We ran DFT-r2SCAN on Al5PAs3Sb (R3m, #160) and found that its theoretical smallest direct gap is 1.232 eV.